Computed values

## Si(001) 2×1 surface without co-adsorbates, reaction PH2* → PH* + H* (decomposition of an adsorbed fragment; the group's H moves to a surface Si atom that is two bonds from its site, and its P atom bonds to a surface Si atom that is two bonds from its site) at the two atoms of one dimer (Si-PH2 and Si-H), 2.36 nm² surface cell
HSE06-D3(BJ)//r²SCAN+rVV10 results
remark: not checked against measurements; a bare dimer is flat rather than buckled in some state; its electronic state is in doubt
reaction energy: -0.23 eV

## bare Mo(110) surface, reaction [C4H7O]* + Mo(cht)(CO)3 → [C4H7O]Mo(cht)(CO)2* + CO (Mo(cht)(CO)3 = tricarbonyl(cycloheptatriene)molybdenum) at a full inhibitor layer of butanal (bound by butanal → C4H7O* + ½ H2; 5.9 per nm²), less one molecule per cell,, 1.54 nm² supercell
r²SCAN+rVV10 results
remark: not checked against measurements; a spectator ligand has slipped on or left its metal
reaction energy with the products still adsorbed, referenced to the separated reactants: 0.63 eV
overall energy change of reaction from isolated reactants to isolated products: 0.82 eV

## clean monoclinic HfO₂(001) surface, etch step SF4(g) → F (on 1 Hf) + F (on 2 Hf) + SF2 (on 1 O) (SF4 breaking its S-F bond), 1.06 nm² surface cell
HSE06-D3(BJ)//r²SCAN+rVV10 results
remark: not checked against measurements; the surface is metastable, as it has a lower form
reaction energy from the separated reactants to the product: -4.93 eV

## the reaction Mo(NH2)I3* → Mo(HI)(NH)I2* on Mo/N-terminated β-Mo2N(001)
r²SCAN+rVV10//rev-vdW-DF2 results
remark: this method puts whole depositions too far uphill; the program warned about an electronic state; close to its periodic image, so may depend on the cell's size; a bond is so stretched that an adsorbate may be little more than its pieces
surface reaction energy ΔE, each adsorbate in its own cell: 2.34 eV

## the reaction cyclo[CH2CH2CHCHCH]* → CpH* + H* on Ni/Si-terminated NiSi(111)
rev-vdW-DF2 results
remark: not checked against measurements
surface reaction energy ΔE, each adsorbate in its own cell: 0.32 eV

## a-SiO₂ with a surface OH coverage of 4.1 per nm², reaction MoOF4 → MoOF3* + F* at a full inhibitor layer of (dimethylamino)trimethylsilane (bound by SiMe3(NMe2) + H* → SiC3H9* + C2H7N; 2.8 per nm²), 1.45 nm² supercell
ωB97M-V//r²SCAN+rVV10 results
remark: not checked against measurements; a product has no bond to the surface, and might desorb; one patch of a glass that a learned potential made; the slab has a lower form
reaction energy with the products still adsorbed, referenced to the separated reactants: -0.65 eV

## low-k organosilicate glass (SiCOH) with a 1:3 CH3:Si ratio (Si₃₀C₁₀O₅₅H₃₀ supercell), reaction Si-O + H2 → Si-H + H-O of one molecule with one Si-O bond, scission of a representative 1.61 Å bond, with 4 O around the attacked silicon and 2 Si subtending 142° at the leaving oxygen
r²SCAN on r²SCAN+rVV10 geometries results
remark: the same calculation in r2SCAN+rVV10 missed its lab check on reaction energies; the glass is a bond-switching model
energy of the product minus that of the free molecule plus the empty glass: 1.44 eV

## the reaction HCO* → CO* + H* on Ni-terminated δ-Ni2Si(100) (axes b < a < c)
rev-vdW-DF2 results
remark: not checked against measurements
surface reaction energy ΔE, each adsorbate in its own cell: -0.77 eV

## the reaction SiHI* → SiI* + H* on Co/Si-terminated CoSi(100)
RPBE//rev-vdW-DF2 results
remark: not checked against measurements; a bond is so stretched that an adsorbate may be little more than its pieces
surface reaction energy ΔE, each adsorbate in its own cell: -0.02 eV

## β-Si3N4(0001) with 6.0 NH2 and 6.0 NH per nm², reaction N-SiH(NMe2)2* + NH2 → N-Si(NMe2)2* + NH3 (hydrogen abstraction by a radical; following N-H* + SiH(NMe2)3 → N-SiH(NMe2)2* + HNMe2; the grafted Si is bonded to one NH of the surface), 1.50 nm² cell
rev-vdW-DF2//r²SCAN+rVV10 results
remark: not checked against measurements
ΔE from infinitely separated reactants to infinitely separated products: -0.89 eV
energy of reaction ΔEr at the most favourable site studied (reactants and products both separated): -0.94 eV
energy of reaction with all products still adsorbed, relative to the isolated reactants: -1.16 eV
desorption energy E_des of the gaseous product: 0.27 eV

## H abstraction from adsorbed cyclopentadiene by the Ru(10-15) surface to form Cp(ads) and H(ads)
optB88-vdW//rev-vdW-DF2 results
remark: not checked against measurements
surface reaction energy ΔE, each adsorbate in its own cell: -0.41 eV

## the reaction CH3C(O)CHC(C)O* → CH3C(O)CHCC* + O* on Si-terminated CoSi2(111)
rev-vdW-DF2 results
remark: not checked against measurements; the surface itself rearranges
surface reaction energy ΔE, each adsorbate in its own cell: 0.28 eV

## dissociation of adsorbed CH₂CCHCCH into adsorbed CHCCHCCH and H on the Al/Ir-terminated IrAl(110) surface
optB88-vdW//rev-vdW-DF2 results
remark: not checked against measurements
surface reaction energy ΔE, each adsorbate in its own cell: 0.01 eV

## bare Cu(111) surface, reaction Hf(OtBu)4 → Hf(OtBu)3* + OtBu* (Hf(OtBu)4 = tetrakis(tert-butoxo)hafnium) at a full inhibitor layer of acetylacetone (enol) (bound by Hacac → C5H7O2* + ½ H2; 2.7 per nm²), 1.48 nm² supercell
r²SCAN+rVV10 results
remark: not checked against measurements; the inhibitors move aside, over an unknown barrier
reaction energy with the products still adsorbed, referenced to the separated reactants: -0.17 eV

## reaction AlH(Cp)* → Al(Cp)* + H* on Al-terminated θ-CuAl2(001)
rev-vdW-DF2 results
remark: this method puts whole depositions too far uphill
surface reaction energy ΔE, each adsorbate in its own cell: 0.24 eV

## RhAl(110), Al/Rh-terminated: CH* → C* + H*
RPBE//rev-vdW-DF2 results
remark: not checked against measurements
surface reaction energy ΔE, each adsorbate in its own cell: 0.75 eV

## surface reaction WBr₅* + SiH₃* ⟶ WBr₄* + SiH₃Br* on the Si-terminated tetragonal WSi₂(112) slab
r²SCAN+rVV10//rev-vdW-DF2 results
remark: this method puts whole depositions too far uphill; the surface itself rearranges
surface reaction energy ΔE, each adsorbate in its own cell: 1.00 eV

## the reaction CH3N(C)CH* → CH3NCH* + C* on Rh(111)
optB88-vdW//rev-vdW-DF2 results
remark: not checked against measurements
surface reaction energy ΔE, each adsorbate in its own cell: -0.45 eV

## amorphous SiO_x network with stoichiometry x = 1.5 (represented by Si₄₄O₆₆), reaction Si-O + HF → Si-F + H-O of one molecule with one Si-O bond, at one 1.65 Å bond picked for a low product, with the attacked Si bonded to 2 O and 2 Si, and the leaving O to 2 Si at an angle of 153° to the bond
rev-vdW-DF2 on r²SCAN+rVV10 geometries results
remark: the same calculation in r2SCAN+rVV10 missed its lab check on reaction energies; the glass is a bond-switching model
energy of the product minus that of the free molecule plus the empty glass: -0.55 eV

## *CH₂CHC → *CHCHC + *H over Ir(111)
r²SCAN+rVV10//rev-vdW-DF2 results
remark: not checked against measurements
surface reaction energy ΔE, each adsorbate in its own cell: 0.00 eV

## cyclo[CH₂CH₂CHCHCH]* → CpH* + H* on Co(0001)
rev-vdW-DF2 results
remark: not checked against measurements
surface reaction energy ΔE, each adsorbate in its own cell: -0.37 eV

## bare W(110) surface, reaction MoOCl4 → MoCl2* + O* + Cl* + Cl* (in which further bonds part too), 1.13 nm² supercell
RPBE//r²SCAN+rVV10 results
remark: not checked against measurements
reaction energy with the products still adsorbed and the surface annealed, referenced to the separated reactants: -5.63 eV

## bare C54-TiSi2(001), reaction Hf(NO3)4 → HfN3O10* + NO2* (in which further bonds part too), 1.57 nm² cell
optB88-vdW//r²SCAN+rVV10 results
remark: not checked against measurements; a structure isn't fully relaxed; other bonds change too; the slab has a lower form
reaction energy with the products still adsorbed and the surface annealed, referenced to the separated reactants: -10.09 eV

## scission of the bond between Al and N(CH₃)₂ in Al(N(CH₃)₂)2(acac)* giving Al(N(CH₃)₂)(acac)* + N(CH₃)₂* on the Al/Sc-terminated Al₃Sc(111) slab, acac: acetylacetonate
optB88-vdW//rev-vdW-DF2 results
remark: this method puts whole depositions too far uphill
surface reaction energy ΔE, each adsorbate in its own cell: -0.02 eV